First-principles data

Within r2SCAN, Ga5Ir6Ti in Immm is found to have an optical dielectric constant (real part, 633 nm) of 8.9 and an optical dielectric constant (imaginary part, 633 nm) of 18.